HSE06 gives the N<sub>O</sub>–N<sub>O</sub> center in cassiterite (tin dioxide) (charge 0, spin 1, about C2h symmetry, nucleus: Sn with 5 O at 2.04 to 2.08 Å and 1 N at 2.11 Å, 2.11 Å from the atom with the most spin, mean of 4 alike) (remark: the isotropic part lacks core polarization) an a<sub>iso</sub>(¹¹⁹Sn) of 176 MHz and an axial component b of the tin-119 hyperfine tensor (A∥ = A<sub>iso</sub> + 2b) of 4.97 MHz.